[r2SCAN meta-GGA] Cs2RhPdH6 (Fm-3m): calculated bandgap = 0.0 eV